- orthorhombic Cs2LiNdB2O6 [#57]: r²SCAN shifted to the HSE06 gap (remark: 4f levels left out) optical absorption edge at 1 μm⁻¹ (direct transitions only) 6.82 eV, calculated absorption onset relative to the band gap 0.48 eV, optical absorption edge at 10 μm⁻¹ (direct transitions only) 7.29 eV, α_dir(589 nm) 0.00 per μm, maximum theoretical PV efficiency for a 0.5-micrometer-thick absorber (direct absorption only) 0.0 %
- orthorhombic Sn5Ir3Ca2 [#36]: r2SCAN N(EF) including spin-orbit coupling 0.52 per eV per atom
- tetragonal Co2LaBP [#107]: r2SCAN interband ε2 at 3 eV 13, interband ε2 at 5 eV 9.5
- TaVMn2Fe2Ge2 [P-4m2]: r2SCAN unscreened free-carrier plasma energy ħω_p 2.44 eV, lowest of the three principal unscreened plasma energies 2.22 eV, energy of the lowest plasmon mode 19.23 eV, solar energy absorption of an opaque layer 43 %, daylight transmittance of a 10 nm film 18 %, spectral extent of optical hyperbolicity 0.00 eV